Computed values

GGA-PBEsol predicts that AlBP2 (P3m1) (+1.5% uniaxial strain along [1-100]) has a longitudinal acoustic velocity (polycrystalline average) of 8.742 km/s, a S-wave velocity of the polycrystalline material of 5.213 km/s and a Debye temperature (elastic) of 683.0 K.
PET-OMAD-S (machine-learned potential) gives rock-salt ZrC (at 12 GPa) a longitudinal acoustic velocity (polycrystalline average) of 8.165 km/s, a S-wave velocity of the polycrystalline material of 4.770 km/s and a Debye temperature (elastic) of 686.6 K. When ZrC (Fm-3m) at ambient pressure is measured, the longitudinal speed of sound is 8.24 km/s (298 K) and the Debye temperature is 587 K (diffraction).